Computed values

hybrid DFT (HSE06) gives C2 N4 Si1 [Pn-3m, #224] (+3.6% biaxial strain in the (111) plane, other dimensions held) a theoretical direct band gap of 5.505 eV, an optical transition energy (median) of 7.692 eV, a strain energy of 37.07 meV per atom and a half-trace of the in-plane stress tensor (compression negative) of 7.731 GPa.